First-principles data

We ran DFT (LDA) on tetragonal CaRhSi5 [P4/mmm, No. 123] (with the lattice vectors of CaRhAl5) and found that its N(E) within ~0.2 eV of EF is 0.315 states/eV per atom.
We ran DFT-HSE06 on Cu3Au-type TiIr3 and found that its N(E) within ~0.2 eV of EF is 0.486 states/eV per atom and its average electron speed at the Fermi level is 5.750 10⁵ m/s.